According to PBEsol, tetragonal Ta2MoGa2 (100) (#127) (slab thickness = 6.7 Å) has a density of states within about 0.2 eV of the Fermi level of 0.865 states/eV per atom. According to PBEsol, tetragonal ErPdAsP (#129) has a density of states within about 0.2 eV of the Fermi level of 1.520 states/eV per atom, a spin polarisation near the Fermi level of -54.92 % and a largest spin moment on one atom of 2.555 μB.